| compound | symmetry | system | theory | remark | result |
|---|---|---|---|---|---|
| Ge₂BiSbS₂Te₃ | Cm | - | rev-vdW-DF2 | doubtful | mean electron effective mass 0.22 m_e |
| ZnInGeN₃ | P2₁ | Ga dopant on a Ge site (Ga_Ge), 1/6 substitution | SevenNet-l3i5 (machine-learned potential) | - | substitution energy 0.34 eV |
| AgCu₃Al₆ | P3m1 | Hg dopant on an Al site (Hg_Al) (site 2 of 6), 1/18 substitution | r²SCAN+SOC | - | density of states within about 0.4 eV of the Fermi level 0.262 states/eV per atom |
| GaAl₅As₃Sb₃ | Pm | neutral As antisite on the Al site (As_Al) (site 3 of 5), 48-atom host supercell, chemical potentials taken from the elemental phases | r²SCAN | - | formation energy 2.22 eV |
| (11-20) K₆AsBi surface | P-6m2 | 11.9 Å slab | WC | - | electron affinity 1.53 eV |
| HfSn₂Se₆ | R-3 | - | HISS | - | calculated band gap 1.33 eV |
| La3Sb | Pm-3m | (111) surface, 8.5 Å film | HISS | - | work function 2.86 eV |
| CaMg₃Zn₈ | Cm | - | r²SCAN | - | density of states within about 0.4 eV of the Fermi level 0.284 states/eV per atom |
| WTiMo₂Se₈ | Imm2 | neutral Se-site vacancy (V_Se) (site 3 of 4), supercell of 24 atoms | r²SCAN+rVV10 | - | mean outward shift of the defect site's first shell of neighbours -0.030 Å; largest shift of a host atom 0.044 Å |
| Ag₂CuSn | P4/mmm | neutral Cu-site vacancy (V_Cu), supercell of 32 atoms | optB88-vdW | - | density of states within about 0.4 eV of the Fermi level 0.307 states/eV per atom |
| (101) Sr₂La₄Sn₃O₂ surface | I4/mmm | 9.7 Å slab | r²SCAN+rVV10 | - | surface energy 0.88 J/m2 |
| (100) Ir₃Rh surface | I4/mmm | 5.7 Å slab | GGA-PBEsol | - | calculated band gap 0.00 eV |